Simulation summary

1. ZrAs$_{2}$O$_{7}$ (zirconium pyroarsenate) in C2/c: r²SCAN computed smallest valence-to-conduction band separation at the same k-point 4.85 eV